First-principles data

| Formula | Space group | Method | BSE absorption cross-section at the first P K-edge peak [Mb] |
|---|---|---|---|
| SiPF7 | No. 160 | the Bethe-Salpeter equation for an X-ray absorption spectrum (on r²SCAN's bands) | 1.28 |
| PF3 | No. 62 | the Bethe-Salpeter equation for an X-ray absorption spectrum (on r²SCAN's bands) | 1.25 |
| CuPt-ordered GaAs0.5P0.5 | No. 160 | the Bethe-Salpeter equation for an X-ray absorption spectrum (on r²SCAN's bands) | 0.35 |
| PHF4 | No. 62 | the Bethe-Salpeter equation for an X-ray absorption spectrum (on r²SCAN's bands) | 0.58 |
| ordered InAs0.25P0.75 | No. 215 | the Bethe-Salpeter equation for an X-ray absorption spectrum (on r²SCAN's bands) | 0.39 |